First-principles data

When Na6ZnAl2 (space group C2/m, #12) is calculated with PBE, the mean nearest-neighbour (NN) separation for aluminum is 2.481 angstrom.